First-principles data

Compound  System  Method  Remark  Soft-mode share of the ionic permittivity along c
BaTiO<sub>3</sub> in the perovskite structure with 1 vacant Ba site and 1 vacant O site for every 8 formula units  lowest-energy configuration found, zero stress, space group Cm, pseudocubic axes with a ≤ b ≤ c  LDA  the same calculation in r2SCAN+rVV10 missed its lab check; the cell is polar, so this may be a frozen ferroelectric's response  0.22